Q: What does PET-MAD-S 1.6 (machine-learned potential) give for monoclinic CdN6 (cadmium nitride) (space group C2) (remark: doubtful: the cell is unstable against strain in DFT)?
A: The modulus of rigidity (Hill average) is 8.14 GPa, the VRH Young's modulus is 21.06 GPa, the Poisson's ratio (Voigt–Reuss–Hill average) is 0.293, the longitudinal sound speed in the polycrystalline material is 2.895 km/s, the transverse acoustic velocity vT in polycrystalline form is 1.566 km/s and the Debye temperature ΘD from the average sound velocity is 215.7 K.

Task: estimate the HSE06 hybrid DFT result for InCdVBr6 (space group P312).
Answer: formation energy per atom -1.1 eV atom⁻¹

Task: estimate the HSE06 hybrid DFT result for orthorhombic BaSrSnGe (barium strontium tin germanide) (space group Amm2).
Answer: transverse acoustic velocity vT in polycrystalline form 2.135 km/s and Debye temperature ΘD from the average sound velocity 216.5 K

Task: estimate the PET-OMat-S (machine-learned potential) result for tetragonal Nb-Rh-Al compound NbRh2Al3 (space group P4/mmm) (-1% isotropic strain within the (001) plane).
Answer: lowest zone-center optical phonon frequency (negative if imaginary) 107.6 cm⁻¹